{"compound": "Nb4InSnC2", "space_group": "#187", "method": "hybrid DFT (HSE06)", "calculated E_gap [eV]": 0.00}